First-principles data

Ni4PtSc (Cmmm) by DFT (PBEsol) (remark: doubtful: the cell and its end members may not have kept one structure) => alloy formation enthalpy from the P6/mmm parent compounds ScNi5 and ScPt5 -63.02 meV atom⁻¹